Calculated properties

| Compound | System | Functional | Remark | Result |
|---|---|---|---|---|
| amorphous HfO₂ film on amorphous SiO₂ | O atom (bonded to 1 H at 0.96 Å and 3 Hf at 2.21 to 2.62 Å; bonded to the added H; 1.7 Å into the amorphous HfO2 from the interface) at an O vacancy with added H (charge +3; 0.9 Å into the amorphous HfO2 from the interface) in a stack | PBEsol ΔSCF on HSE06 geometries | atoms' shifts narrowly missed their lab check; one small model of the interface; includes a wider rearrangement of the stack; atoms move off their sites; the passivant doesn't stay bonded at the defect | O 1s core-level shift (CLS) referenced to the same atom in the defect-free cell 1.71 eV; contribution of initial-state effects to the oxygen 1s XPS shift compared with the same atom without the defect 0.95 eV; final-state term of ΔE_B(O 1s) relative to the same atom in the defect-free model 0.76 eV |
| bare Cu(111) | O atom (bonded to C, and to 3 Cu of the surface) of intact adsorbed OCH3, coverage 1.14 per nm² | RPBE ΔSCF on r²SCAN+rVV10 geometries | not checked against measurements | O 1s BE shift from O with 2 bonded H neighbors in H₂O vapor (WF of the adsorbate-free surface added) -4.31 eV |